According to GGA-PBEsol, V3CAs (Cmcm) has a ρ<sub>calc</sub> of 6.79 g/cm^3, a ΔE vs. competing phases of -3 meV/atom and a density of states at the Fermi level of 0.76 per eV per atom. At the r²SCAN level, Ta6Co16Si7 (Fm-3m) shows a ρ<sub>calc</sub> of 10.74 g/cm^3, a ΔE vs. competing phases of -30 meV/atom, an atomisation energy per atom of 5.86 eV/atom and a density of states at the Fermi level of 0.70 per eV per atom. At the r²SCAN+rVV10 level, CdZn<sub>2</sub>Se<sub>3</sub> (Cc) shows a ρ<sub>calc</sub> of 5.47 g/cm^3, a ΔE vs. competing phases of 6 meV/atom and an atomisation energy per atom of 2.91 eV/atom. At the r²SCAN+U level, ZnMnSi<sub>2</sub>O<sub>6</sub> (C2/c) shows a ρ<sub>calc</sub> of 3.92 g/cm^3 and a ΔE vs. competing phases of 11 meV/atom.